First-principles data

compound	symmetry	functional	calculated bandgap [eV]
Ta4Ru	C2/m	HSE06	0.00
Ga2SeSTe	Cc, No. 9	WC	1.68